Computed values

Compound, Space group, System, Method, Remark, Result
orthorhombic Pca2₁ ZrO₂, -, "coherently strained (011) film, +1% biaxial, single ferroelectric domain, 1-axis long, 3-axis parallel to the fluorite-referenced polarization", DFT (LDA), not checked against measurements, elastic constant C11 373 GPa; elastic constant C22 378 GPa; elastic constant C33 366 GPa; elastic constant C23 125 GPa; elastic constant C13 115 GPa; elastic constant C12 149 GPa
"silicon (111), monolayer chlorine-terminated (one Cl per top Si atom), after 7.8 Cl per nm² are replaced by fluorine", -, "removal of one surface atom as SiF2(g), periodic surface cell, 1.15 nm² in area", RPBE//r2SCAN+rVV10, not checked against measurements; an upper bound; its electronic state is in doubt, "removal energy (at the easiest site found, with any ligands taken from the surface) 3.93 eV"
Fd-3m Ge_(1−x)C_x with x = 0.463% (2.0×10²⁰ substitutional C atoms per cm³), -, "non-SOC calculation, ordered array of neutral impurities, host at its undoped r2SCAN lattice constants, conduction band edge defined at L", LAK on r2SCAN geometries, the same calculation in HSE06 missed its lab check; other states lie between the host-like edges, computed change in the band gap on doping (between the host-like band edges) -0.029 eV
cyclic surface species [C(CH(CH₃)₂)CH₂CH₂C(CH₃)CHCH] on Ru(0001), -, -, optB88-vdW//rev-vdW-DF2, the same calculation in rev-vdW-DF2 missed its lab check on binding energies, harmonic free energy of adsorption at 10 Pa (200 °C) -0.96 eV; harmonic free energy of adsorption at 10 Pa (300 °C) -0.65 eV; harmonic free energy of adsorption at 10 Pa (400 °C) -0.35 eV
the transition state of the gas-phase oxidative addition Ru(C2H5)Cp(CO) + HCl → RuH(C2H5)CpCl(CO), -, singlet path, ωB97X-D3(BJ), -, magnitude of the imaginary frequency 557 cm-1; total Hirshfeld charge on the first reactant's atoms -0.13 e
palladium monosilicide (PdSi), Pnma, Si_Pd, PBEsol + dilute-defect thermodynamics, not checked against measurements, effective (Arrhenius) formation energy at 300 °C (stoichiometric crystal) 1.64 eV; effective (Arrhenius) formation energy at 300 °C (0.2 at.% excess Pd) 3.26 eV; effective (Arrhenius) formation energy at 300 °C (0.2 at.% excess Si) -0.01 eV
amorphous SiO₂ surface with an OH density of 4.1 nm⁻², -, "reaction O-H* + Ru(tmm)(CO)3 → O-Ru(CO)3(tmm·H)* (Ru(tmm)(CO)3 = tricarbonyl(trimethylenemethane)ruthenium) at a full inhibitor layer of 2,2,6,6-tetramethyl-3,5-heptanedione (enol) (bound by Hthd + OH* → C11H19O2* + H2O; 1.4 per nm²), supercell area 1.45 nm², p_gas = 10 Pa", transition-state theory on HSE06-D3(BJ)//r2SCAN+rVV10, "not checked against measurements; an unconfirmed saddle; one patch of a glass that a learned potential made; the product can fall back, so it assumes a further step that takes 1 s; the reference layer relaxed to a lower form; the slab has a lower form; with estimated vibrations", "log10 of the net rate per site in s⁻¹, ignoring competing reactions (150 °C) -23.2; log10 of the net rate per site in s⁻¹, ignoring competing reactions (250 °C) -21.5; log10 of the net rate per site in s⁻¹, ignoring competing reactions (350 °C) -20.3"
hcp Ru(0001) / about 10 Å of melt-quenched Ta₃SiN₂ / hcp Ru(0001) junction, -, "lowest-E of 3 small models, layers in order from the bottom up, parallel close-packed rows", r2SCAN + Landauer transport, this method missed its lab check on sharp joins of pure metals; a learned potential made the glass, specific resistance 3.42 fΩ m²; mean electron reflection probability 85.3 %; Landauer conductance per area 0.2492 ×10¹⁵ S/m²
"β-Si₃N₄(0001), surface coverage 6.0 NH₂ nm⁻² and 6.0 NH nm⁻²", -, "reaction N-H* + AlMe2(OiPr) → N-AlMe(OiPr)* + CH4 (first ligand exchange), slab model with a 1.50 nm² lateral cell", rev-vdW-DF2//r2SCAN+rVV10, r2SCAN+rVV10 missed its lab check on barriers, activation barrier (from the adsorbed state) 1.30 eV; transition-state energy (relative to the separated reactants) -0.28 eV; reverse barrier (from the adsorbed products) 1.25 eV
glassy Ga₂O₃, -, "O atom (bonded to 3 Ga; 3.18 Å from the defect) at interstitial H (charge +1; as a hydroxyl; nearest metals Ga at 2.4 Å, Ga at 2.5 Å, Ga at 2.8 Å, Ga at 3.3 Å and Ga at 3.3 Å)", HSE06 on r2SCAN geometries, such values missed their lab check; a learned potential made the glass; includes a lasting rearrangement of the glass, quadrupole coupling C_Q of ¹⁷O 5.77 MHz
low-density a-InGaZnO₄ model with ρ = 5.24 g·cm⁻³, -, "Zn atom (bonded to 4 O; 2.97 Å from the defect) at interstitial H (charge -1; as a hydroxyl; nearest metals Zn at 2.5 Å, Ga at 2.5 Å, In at 2.6 Å, In at 2.7 Å and Zn at 3.0 Å)", DFT-r2SCAN, "such values missed their lab check; a learned potential made the glass; metals trap two of the electrons, and in HSE06 such forms are almost never as stable as charge +1; includes a lasting rearrangement of the glass", quadrupole coupling C_Q of ⁶⁷Zn 30.1 MHz; field-gradient asymmetry η 0.44
OH⁻-mediated Si–Ge bond scission in the SiGe model cluster Si(GeH₃)₂(OH)-GeH₃ in water, -, "3 extra explicit H2O, [etchant] = 1 M, associative pathway", ωB97M-V/SMD//B3LYP-D4, this method missed its lab check, "Gibbs energy of the reactant complex relative to the separated reactants (25 °C) -16.0 kJ/mol; Gibbs energy of the first transition state relative to the separated reactants (Si-O forms, 25 °C) 42.9 kJ/mol; Gibbs energy of the first intermediate relative to the separated reactants (adduct, 25 °C) 9.4 kJ/mol; Gibbs energy of the second transition state relative to the separated reactants (Si-Ge breaks, 25 °C) 12.2 kJ/mol; Gibbs energy of the second intermediate relative to the separated reactants (with the bond broken and a new group on the center, 25 °C) -21.7 kJ/mol; Gibbs energy of the third transition state relative to the separated reactants (H transfer, 25 °C) -8.3 kJ/mol"